Simulation summary

Q: What does r2SCAN+rVV10 give for Pb substituting for In in wurtzite InAs [P63mc] (1 in 24) (remark: doubtful)?
A: The net spin magnetization integrated over the cell is 0.250 Bohr magnetons and the largest local spin magnetic moment μ_spin is 0.029 Bohr magnetons.

Task: estimate the r2SCAN result for the (110) surface of intermetallic Mg3Sc4Al [P4/mmm] (4.9-Å-thick slab).
Answer: work function φ 3.71 eV